{"compound": "Zr2IClBr4", "space_group": "Pm", "method": "r2SCAN+rVV10", "remark": "doubtful: it includes the strain energy of another functional's geometry", "energy of mixing from ZrIBr2 and ZrClBr2 in the Ama2 structure [meV/atom]": -4.571}